* ScAlCO (R-3m): DFT-r2SCAN bulk modulus K 185 GPa
* YbZr2O5 (Cmcm): DFT-r2SCAN ΔEf -3.60 eV/atom
* Co(SO4)F (C2/c): r²SCAN+U volume 12.0 A^3/atom
* LiPd2Al (Fm-3m): DFT-PBE ΔEf -0.81 eV/atom